formula	symmetry	case	method	result
Hf2Co2Au(100)	P4/mbm, tetragonal	10.4-Å-thick slab	HSE03	work function Φ 3.82 eV
In5AlNP5	Cm, monoclinic	V_P^{0} (site 3 of 5), 24 atoms per supercell, pure elements as reference	PET-OMat-S (machine-learned potential)	E_form 2.19 eV
NaAgC2(110)	P4/mmm, tetragonal	13.1-Å-thick slab	PBEsol	E_vac − E_VBM 5.22 eV
Ni2Ge	P63/mmc, hexagonal	-	SG4	electronic DOS in a window of about ±0.4 eV centered on the Fermi energy 0.578 states/eV per atom
CoPS(110)	Pmn21, orthorhombic	13.3-Å-thick slab	LDA	work function Φ 5.11 eV
MoNi5	F-43m, cubic	-	r2SCAN	electronic DOS in a window of about ±0.4 eV centered on the Fermi energy 0.953 states/eV per atom
PtPd6Au2(100)	C2/m, monoclinic	12.5-Å-thick slab	PBEsol	surface energy per unit area 1.81 J m-2
Mg3Y3RhPd2	P-62m, hexagonal	-	r2SCAN+D3(BJ)-ATM	atomic volume 21.1 Å^3/atom
BaNi3Ga2	P-1	Rb substituting for Ba, 1 in 4	r2SCAN	substitution energy 1.56 eV
La2Pd3RuGe4	P-4m2, tetragonal	V_La^{0}, 30-atom supercell	r2SCAN+SOC	electronic DOS in a window of about ±0.4 eV centered on the Fermi energy 0.454 states/eV per atom
Zr3GeO8	I-42m, tetragonal	Na_Zr (8-fold site), on 1 of 6 sublattice sites	r2SCAN+D3(BJ)-ATM	net spin magnetisation per cell 3 Bohr magnetons; highest spin moment of any atom 0.594 Bohr magnetons
MgCd2HgS4	Pm, monoclinic	-	PBEsol	calculated max. energy gap near E_F 1.042 eV; calculated ε(lowest unoccupied) − ε(highest occupied) 1.042 eV